HSEsol run on AsClF2 (Ama2) (remark: without LO-TO splitting) finished: highest zone-center phonon = 689 cm-1